Computed values

A 2D form of BiCl$_3$ (strained -2.4% along both in-plane axes) was studied in PBEsol+D3, where its computed smallest direct gap equals 3.485 eV.
GeO$_4$Sn (Pmn2$_1$) ((010) plane strained biaxially by -3%) was studied in SevenNet-0+D3(BJ) (machine-learned potential), where its volume equals 10.7 Å³ per atom.
LuO$_6$ScY$_2$ (I$\bar{4}$2m) was studied in GGA-PBE, where its electron effective mass equals 0.42 electron masses.
Li$_2$MgSn (Fm$\bar{3}$m) was studied in MS2, where its volume equals 18.2 Å³ per atom.
Cd$_2$STe (R3m) ([1$\bar{1}$00] axis strained uniaxially by +2%) was studied in GGA-PBE, where its energy relative to the unstrained cell equals 1.570 meV/atom and its uniaxial stress, positive in tension equals 0.814 GPa.
Within GGA-PBE, HfNbSiGe (Pmm2) is found to have a density of states within about 0.2 eV of the Fermi level of 0.518 states/eV per atom.
BiNa$_2$O$_6$Ta (P4/mmm) ([100] axis strained uniaxially by -2%) was studied in MACE-MPA-0 (machine-learned potential), where its energy relative to the unstrained cell equals 5.486 meV/atom and its uniaxial stress, positive in tension equals -6.681 GPa.
Within GGA-PBEsol, C15 Al$_2$Sr is found to have a bulk modulus of 52 GPa.
zincblende CdSe (F$\bar{4}$3m) was studied in LDA, where its computed band gap equals 0.32 eV. In experiments on CdSe (F-43m), the band gap is 1.7 eV (sphalerite, 300 K, direct).
A 2D form of MoSe$_4$W (strained +3% along both in-plane axes) was studied in WC, where its ionization energy equals 5.40 eV.
Within GGA-PBE, O$_6$TeW (R$\bar{3}$) is found to have a formation energy of -1.28 eV per atom.
Within r²SCAN, AlB2-type MgB2 (P6/mmm) (+4.5% uniaxial strain along [1-100]) is found to have a density of states at the Fermi level of 0.218 states/eV per atom, a mean Fermi velocity of 8.842 10⁵ m/s, an energy relative to the unstrained cell of 24.30 meV/atom and a uniaxial stress, positive in tension of 17.92 GPa.